First-principles data

| crystal | space group | method | result |
|---|---|---|---|
| LaPtAlGe2 | I4mm | DFT (r2SCAN) | EFG Vzz (La) 4.03 ×10²¹ V/m²; quadrupole asymmetry parameter for lanthanum 0.00; La quadrupolar coupling constant CQ (absolute value) 20.1 MHz; highest La NQR frequency 4.30 MHz; EFG Vzz (Al) -2.52 ×10²¹ V/m²; quadrupole asymmetry parameter for aluminum 0.00 |
| Hf2Co3Ni | R-3m, No. 166 | DFT (r2SCAN) | interband contribution to ε2 at 0.5 eV 54; interband contribution to ε2 at 0.75 eV 47; interband contribution to ε2 at 1 eV 49; interband contribution to ε2 at 1.25 eV 44; interband contribution to ε2 at 1.5 eV 38; interband contribution to ε2 at 2 eV 31 |
| Sr3YCrO6 | R-3c, No. 167 | r2SCAN+U shifted to the HSE06 gap | threshold energy for direct absorption of 1 per micrometer 4.75 eV; calculated excess of the optical onset over the energy gap 0.08 eV; threshold energy for direct absorption of 10 per micrometer 4.84 eV; direct-transition absorption coefficient α(589 nm) 0.00 per μm; maximum theoretical PV efficiency for a 0.5-micrometer-thick absorber (direct absorption only) 0.0 % |
| Sr2AgGa3Sn4 | P-4m2, No. 115 | DFT (r2SCAN) | plasma frequency 4.94 eV; rms band velocity at the Fermi level 9.38 ×10⁵ m/s; interconnect figure of merit ρλ 20.6 ×10⁻¹⁶ Ω m²; lowest plasma frequency ωp 1.68 eV; highest plasma frequency ωp in any direction 5.93 eV; product of resistivity and electron mean free path along the most favourable axis 14.6 ×10⁻¹⁶ Ω m² |